Computed values

Calculations on Sc substituting for Hf (site 3 of 4) in Hf4SSe3Te4 (space group Pm) (1 in 8) with r2SCAN+D3(BJ) yield a substitution energy E_sub of -0.37 eV. Calculations on a Te_{Sn} center in strontium tin oxide Sr2SnO4 (space group P42/ncm) (1 of 4 replaced) with DFT-PBEsol yield a substitution energy E_sub of 2.83 eV. With rVV10, we obtain for a Fe_{Mo} center (site 1 of 2) in MoWSeTe3 (space group P3m1) (1 of 6 replaced) a substitution energy E_sub of 1.51 eV. Calculations on a Cd_{Ga} center in intermetallic VRh3Ga2 (space group P4/mmm) (1 of 8 replaced) with DFT-PBEsol yield a substitution energy E_sub of 1.37 eV.